Calculated properties

According to DFT-r2SCAN, monoclinic CoIr5 [#12] has a logarithmic volume derivative of the magnetic moment of 1.28 and a hydrostatic bulk modulus of 334 GPa.
According to r2SCAN+rVV10, AuInSe2 [P42/m] has a B/G ratio of 2.61, a compressional wave velocity of 1.95 km/s, a S-wave velocity VS of 0.98 km/s, an average sound velocity of 1.10 km/s, a Debye temperature TD of 105 K and a κph,min of 0.22 W m⁻¹ K⁻¹.
At the DFT-r2SCAN level, cubic InNiPtSc [#216] shows a bulk modulus of 145 GPa.
At the DFT-r2SCAN level, Sc4Pt2AgGa [R-3m] shows a DOS at the Fermi level of 0.56 per eV per atom.
According to DFT-r2SCAN, orthorhombic NaP2Pd4 [#65] has a first-neighbor distance r(P–P) of 2.23 Å, a dNN(Pd–P) of 2.33 Å and a dNN(Na–Pd) of 3.01 Å.
At the DFT-r2SCAN level, ScNi4Si2 [P42/mnm] shows an intensity reflection coefficient at 450 nm of 46 %, an intensity reflection coefficient at 550 nm of 56 %, an intensity reflection coefficient at 633 nm of 58 % and an intensity reflection coefficient at 650 nm of 59 %.
At the DFT-r2SCAN level, orthorhombic PtSn4Y2 [#38] shows a per-atom electron population of the occupied Sn(5p) states of 2.8 and a Sn 5p-band center vs. EF (occupied states) of -3.09 eV.
At the DFT-r2SCAN level, monoclinic NiS4SrU [#11] shows a magnitude of ms(Ni) with SOC of 0.48 μ_B, a magnitude of ms(U) with SOC of 1.66 μ_B and a net spin moment with SOC of 1.14 μB per formula unit.
According to DFT-r2SCAN, tetragonal BaGa2Sn2 [#139] has an unscreened Drude plasma energy of 5.46 eV, a lowest bare plasma energy over all polarisations of 2.58 eV, a lowest plasmon excitation energy of 11.44 eV, a solar absorptivity of the opaque material of 38 %, a fraction of daylight transmitted by a 10-nm-thick film of 15 % and a spectral width of the indefinite-permittivity range of 0.18 eV.
At the DFT-r2SCAN level, orthorhombic Al3Hf2NiRh2Zr [#38] shows an intraband plasma frequency of 3.45 eV, a root-mean-square Fermi velocity of 3.80 ×10⁵ m/s, a ρ0λ product of 18.0 ×10⁻¹⁶ Ω m², a plasma frequency along the direction where it is lowest of 1.98 eV, a max. plasma freq. of 5.27 eV and a resistivity scaling figure of merit ρλ for the best axis of 8.10 ×10⁻¹⁶ Ω m².
According to DFT-r2SCAN, tetragonal CrNi9Zn2 [#123] has a logarithmic volume derivative of the magnetic moment of 1.69 and a hydrostatic bulk modulus of 193 GPa.
At the DFT-r2SCAN level, HfMoGa [Imma] shows a L* (CIELAB colour) of 79, a CIE a* of 0.00, a color parameter b* of 0.00 and a chroma C* of 0.00.